Computed values

At the optB86b-vdW on r²SCAN geometries level, Be_{i} in WN (tungsten mononitride) (Pm-3m) (remark: not checked against measurements) shows a heat of solution of Be from bulk beryllium of -1.01 eV. At the DFT-r2SCAN level, an O atom (bonded to 3 In and 1 Zn; to 4 In without the defect; 3.05 Å from the defect) at an O vacancy holding one H (charge -1; as H on metal; the missing O was bonded to 4 In; nearest metals In at 2.0 Å, In at 2.4 Å, Zn at 2.6 Å, In at 2.8 Å and In at 2.8 Å) in amorphous In-Ga-Zn oxide (In:Ga:Zn = 10:1:1) (remark: such values missed their lab check; a learned potential made the glass; it may ionize in a larger cell; metals trap two of the electrons, and in HSE06 such forms are almost never as stable as charge +1; includes a lasting rearrangement of the glass) shows a ¹⁷O quadrupole coupling C_Q (eQV_zz/h) of 3.75 MHz and an asymmetry parameter of the nuclear quadrupole interaction of 0.52. At the DFT-PBEsol level, randomly distributed substitutional Ti on Rh sites in Rh (rhodium) (Fm-3m) (5.8 per 100 lattice sites) shows a DOS at EF of 1.2 states/(eV atom). At the r²SCAN on HSE06 geometries level, Ag on Si's site in diamond cubic Si (Fd-3m) (charge +1, spin 1, about Cs symmetry) (remark: the ground state is unsure) shows a total spin population on the Ag atoms of 0.29 electrons and a total spin population on the Si atoms of 1.71 electrons. At the r²SCAN on r²SCAN+rVV10 geometries level, an O atom (in C9H21O3Ti; bonded to C and Ti) of the adsorbed product of the step Ti(OiPr)4 → Ti(OiPr)3* + OiPr* on bare, unpassivated (101) surface of the anatase polymorph of TiO2 (coverage 0.86 per nm²) (remark: the product may have lower forms) shows a net Bader charge of the oxygen atom in the ground state of -1.13 e, a final-state Bader charge of O, including the core-hole charge of -0.69 e and a Bader electrons gained by the adsorbate upon core-hole creation (overestimates the charge transfer) of 0.29. According to PBEsol ΔSCF on r²SCAN+rVV10 geometries, a C atom (bonded to 3 H and Al; one of 2 alike) of intact adsorbed AlMe2(OiPr) on bare (100) face of MgO (coverage 0.71 per nm²) (remark: its lab check passed, but had no case like this) has a BE(C 1s) relative to E_vac of the surface prior to adsorption (single-line experimental calibration) of 288.04 eV. At the rev-vdW-DF2//r²SCAN+rVV10 level, NH2 on non-crystalline Si3N4 with surface densities of 4.3 F and 4.3 NH per nm² (coverage 0.86 per nm², intact) (remark: not checked against measurements; one small patch, and a learned potential made the glass; the surface is metastable, as it has a lower form; a bond of the surface opens) shows a binding energy to the surface (negative if bound) of -1.84 eV. According to DD-r²SCAN, W on Al's site in α-Al2O3 (R-3c) (net spin 1 μB at charge +2 and 2 μB at charge +1) (remark: a lower state was found; such values missed their lab check) has a FWHM at 0 K of the luminescence from electron capture by a centre of charge +2 of 0.78 eV and an emission bandwidth at 0 K for hole capture by a center of charge +1 of 0.73 eV. According to optB86b-vdW on r²SCAN geometries, Pd_{Si} in MoSi2 (molybdenum disilicide) (I4/mmm) (rich limits set by the pure elements or spontaneous vacancies, ignoring other compounds) (remark: not checked against measurements; may not be converged with the cell's size) has a dissolution energy of Pd from bulk Pd (Mo-rich) of 1.31 eV and a dissolution energy of Pd from bulk Pd (Si-rich) of 2.00 eV. At the LC-ωPBE-D3(BJ)/SMD//B3LYP-D4 level, Si-O bond breaking by H3PO4(aq) plus H3O⁺(aq) in SiO2 modeled as a SiF3-OSi(OH)3 cluster (3 further explicit waters, etchant at 1 mol/L, its parts already together, a second alternative to the lowest path found, associative path) (remark: this method missed its lab check) shows an activation free energy at 25 °C (largest rise from the reactants or any earlier minimum) of 67.8 kJ/mol. At the DFT (LDA) level, Pca2₁ ZrO2 with La on 9.38% and V on 9.38% of the cation sites (stress-free, one quasi-random Zr26La3V3O64 cell, single domain, axis 1 the long one and 3 along the polarization as counted from fluorite) (remark: not checked against measurements; uncertain, as one strain is very soft) shows a d33 of -0.4 pm/V, a d31 of -12.2 pm/V, a d32 of -5.2 pm/V, a d15 of -11.4 pm/V and a d24 of 16.7 pm/V. According to TASK on r²SCAN geometries, AlN (hexagonal, P63mc) with 2.78% Te occupancy on the N site (1.3×10²¹ cm⁻³) (periodic array of neutral dopants, at the undoped r2SCAN lattice, site symmetry m, no spin-orbit coupling) (remark: not checked against measurements; the valence band edge is ill-defined) has a computed ⟨E⟩ − Ev of the minority-spin impurity band in the bandgap of 0.60 eV, a computed lower edge of the minority-spin impurity band in the gap relative to the VBM of 0.21 eV, a computed top of the spin-down (minority) in-gap impurity band, referenced to the valence band top of 1.07 eV, an occupancy of the minority-spin in-gap impurity band of 100 %, a degree of localisation on Te of the minority-spin impurity band in the gap of 41 % and a proportion of the impurity-induced minority-spin gap states on the tellurium atom's nearest neighbours of 7 %. According to DFT-HSE06, a silicon vacancy (V_Si) in the vicinity of the Si(001)-Al2O3 interface (8.6 Å into the Si from interface 2, the lower (001) face of Si against Al2O3, at a site bonded to 4 Si) (remark: one site in one model; a broken-symmetry spin state; this method missed its lab check) has an effective correlation energy U_eff at charge state 0 of 0.52 eV. At the RPBE on rescaled rev-vdW-DF2 geometries level, inward migration of atomic sulfur at the (10-11) surface of ruthenium (1.5 S atoms/nm², from its most stable site on the surface to that 2.15 to 4.3 Å deep) (remark: not checked against measurements; the saddle leads to a state with a displaced host atom) shows an overall activation barrier Ea (not ZPE-corrected) of 5.74 eV. At the LAK on r²SCAN geometries level, an O atom (bonded to 1 In and 2 Ga; 3.02 Å from the defect) at an O vacancy holding two H (charge +2; as one H on metal and a hydroxyl; the missing O was bonded to 2 In and 2 Ga; nearest metals Ga at 1.9 Å, Ga at 2.4 Å, In at 2.5 Å, In at 3.0 Å and In at 3.4 Å) in amorphous In-Ga-Zn oxide (In:Ga:Zn = 2:3:1) (remark: such values missed their lab check; a learned potential made the glass) shows a ¹⁷O quadrupole coupling C_Q (eQV_zz/h) of 3.90 MHz. According to PBEsol on HSE06 geometries, Ca on Sn's site in rutile SnO2 (P42/mnm) (charge -1, spin 1/2, about Cs symmetry, nucleus: Sn with 6 O at 1.99 to 2.08 Å, 4.77 Å from the atom with the most spin) has a Voronoi spin population of the atom of -0.001 electrons. According to r²SCAN on r²SCAN+rVV10 geometries, a Si atom (bonded to 3 H and N) of intact adsorbed SiH3(NiPr2) on bare Ge(100) slab with p(2×2) dimer buckling (coverage 0.78 per nm²) has a net Bader charge of the silicon atom in the ground state of 2.71 e, a final-state Bader charge of Si, including the core-hole charge of 1.92 e and a Bader electrons gained by the adsorbate upon core-hole creation (overestimates the charge transfer) of 0.30. At the DFT-r2SCAN level, the (Zr_{Y}–F_{O}) defect complex in cubic yttrium oxide (Ia-3) (charge -2, on the Y site with 6 O at 2.25 to 2.33 Å) (remark: such values missed their lab check, which had only other elements; the ground state's spin is unsure) shows a ΔEB(Y 3d) w.r.t. perfect bulk (initial-state approx., 1 atom, 5.0 Å from defect center) of -0.58 eV and a ΔEB(Y 3d) w.r.t. perfect bulk (initial-state approx., 1 atom, 5.4 Å from defect center) of -0.55 eV. At the r²SCAN+rVV10 level, the band of the symmetric C-H stretch of CH3 bonded to N (4 modes per cell) at the reacting site after the step O-SiMe3* + ZrCp(NMe2)3 → O-Zr(C5H5)(NMe2)2* + SiMe3(NMe2) (earlier: SiMe3(NMe2) binds at O-H and loses NMe2 as HNMe2) on α-cristobalite SiO2(101) with 4.9 single silanols per nm² (1.6 nm² cell) (remark: the product may have lower forms) shows an average length of the stretching bonds of 1.100 Å and an axial component of the bond's Cartesian interatomic force constant of 27.8 eV/Å². According to r²SCAN+rVV10//rev-vdW-DF2, the reaction IrO(hfac)* → IrO* + hfac* on Ir(100) (hfac: hexafluoroacetylacetonate) (remark: this method puts whole depositions too far uphill) has a reaction energy at infinite separation of the adsorbed species of -1.10 eV. At the DFT-r2SCAN level, substitutional erbium in cubic diamond (C) (defect charge of +1) (remark: rough, as its electronic state depends on the k-points; its structure depends on the supercell's size) shows a minimum principal value of the onsite force-constant tensor Φii of the erbium atom of 21.7 eV/Å², a middle eigenvalue of the on-site force-constant matrix of Er of 40.0 eV/Å² and an on-site IFC of Er (stiffest axis) of 73.8 eV/Å². At the DFT-r2SCAN level, ScN (scandium nitride) (Fm-3m) (in shear on (111) along [11-2], other stresses relaxed) (remark: past the first instability in r2SCAN) shows a shear force per unit deformed area at 31.5% shear strain of 39.8 GPa, a shear force per unit deformed area at 35% shear strain of 41.4 GPa, a shear force per unit deformed area at 38.5% shear strain of 42.1 GPa, a shear force per unit deformed area at 42% shear strain of 42.7 GPa, a shear force per unit deformed area at 45.5% shear strain of 42.4 GPa and a shear force per unit deformed area at 49% shear strain of 41.8 GPa. According to DFT-r2SCAN, 4H-SiC (P63mc) doped with thallium to 1.3×10²¹ cm⁻³ (2.78% of the silicon sites) (periodic array of neutral dopants, site beside 4 C (hexagonal), at the undoped r2SCAN lattice, site symmetry 3m, no spin-orbit coupling) (remark: not checked against measurements; another form is close in energy, and other methods may prefer it) has a magnetic moment per dopant atom of 0.97 Bohr magnetons, a local magnetic moment of Tl of 0.08 Bohr magnetons and a magnetic moment on the nearest neighbors of Tl of 0.32 Bohr magnetons. According to HISS, a Si DB backed by three Si atoms near the Si(001)/HfO2 interface (0.6 Å into the Si from interface 1, the upper (001) face of Si against HfO2, total charge 0, reaction: Si• + H2 → Si-H + H) (remark: one path at one site in one model; the same calculation in HSE06 missed its lab check) has a reaction energy referenced to isolated reactants, with the products fully separated of 1.16 eV. According to PBEsol on r²SCAN+rVV10 geometries, a free-standing (0001) film of 7 cation layers cut from wurtzite (P63mc) GaN (2×2 cell, with 3 × (OH⁻ added on the positive face and H⁺ added on the negative face) per 35 Å² cell) (remark: not checked against measurements; sensitive to the arrangement of H) has a vacuum level difference between the polar faces (positive minus negative) of 0.94 eV. At the LAK on r²SCAN geometries level, an O atom (bonded to 3 In and 1 Ga; 1.79 Å from the defect) at an O vacancy (charge +2; the missing O was bonded to 4 In; nearest metals In at 2.1 Å, In at 2.2 Å, In at 2.4 Å, In at 2.7 Å and In at 3.2 Å) in a-In-Ga-O (cation ratio In:Ga = 2:1) (remark: such values missed their lab check; a learned potential made the glass) shows a ¹⁷O quadrupole coupling C_Q (eQV_zz/h) of 2.13 MHz. According to ωB97M-V/SMD//B3LYP-D4, Si-Ge bond oxidation by H2O2 + HF in water (SiGe, cluster model SiH2(OH)-GeH3) (3 further explicit waters, etchant at 1 mol/L, its parts already together, multistep oxidation) (remark: this method missed its lab check) has an electronic complexation energy (reactant complex minus separated reactants) of -30.2 kJ/mol, an electronic energy of the first transition state (Si–O bond formation with 5 hydrogen transfers) with respect to the isolated reactants of 17.2 kJ/mol, a ΔEel(separated reactants → intermediate adduct) of -14.5 kJ/mol, an electronic energy of the second transition state relative to the separated reactants (Ge-O forms, Si-Ge breaks, O-O breaks and 3 H transfers) of 38.7 kJ/mol and an electronic energy of the post-reactive complex measured from the reactants at infinite separation of -505.4 kJ/mol. At the ωB97M-V/SMD//B3LYP-D4 level, the aqueous cleavage of the Si-O bond of Si(OH)-O at a corner of the cube Si8O12, whose other corners bear H (a cluster model of SiO2) by HF (3 further explicit waters, etchant at 1 mol/L, associative path) (remark: this method missed its lab check) shows a ΔG of the reactant complex vs. separated reactants (25 °C) of 24.6 kJ/mol, a Gibbs free energy of the first transition state (Si-F bond formation and H transfer) relative to the separated reactants at 25 °C of 60.1 kJ/mol, a ΔG(INT) vs. separated reactants (adduct, 25 °C) of 57.9 kJ/mol, a G_rel of the second TS (Si–O bond rupture with 2 H transfers, 25 °C, isolated reactants = 0) of 62.2 kJ/mol and a ΔGPC relative to isolated reactants (T = 25 °C) of 10.2 kJ/mol. According to ωB97M-V//ωB97X-D3(BJ), gaseous TiF4(CO) (name: carbonyltetrafluorotitanium) has a Ti 3d weight in the excess-electron MO of the fragmented anion of 73 %, a F 2p weight in the excess-electron MO of the fragmented anion of 14 %, an excess-electron MO character beyond the occupied free-atom AO shells in the dissociated anion of 10 % and a root-mean-square radius of the orbital occupied by the excess electron in the dissociated anion of 1.1 Å. At the DFT-HSE06 level, Co on C's site in Si2CN4 (Aea2) (remark: this method missed its lab check) shows a highest stable charge state of 1 e. At the DFT-HSE06 level, W on Zr's site in monoclinic ZrO2 (P21/c) (charge +1, spin 1/2, about C1 symmetry, nucleus: W with 7 O at 1.91 to 2.24 Å, part of the defect and with the most spin) shows a Voronoi spin population of the atom of 0.760 electrons, a s-projected spin magnetization within the atom's PAW sphere of 0.042 electrons, a l = 1 component of the spin population in the atom's PAW sphere of 0.003 electrons and a d-projected spin magnetization within the atom's PAW sphere of 0.737 electrons. According to PBE0-D3(BJ) on r²SCAN+rVV10 geometries, the reaction Si-H + H2S → Si-SH + H2 of one molecule with one Si-H bond in non-crystalline SiC hydrogenated to 42 at.% H (cell formula Si40C44H60) (at one 1.49 Å bond picked for a low product, with the attacked Si bonded to 1 H and 3 C, and the leaving H to 1 Si) (remark: the same calculation in r2SCAN+rVV10 missed its lab check on reaction energies; the glass is a bond-switching model) has a reaction energy (relative to the gas-phase molecule and pristine glass, by-product in the gas phase, negative if exothermic) of -0.79 eV.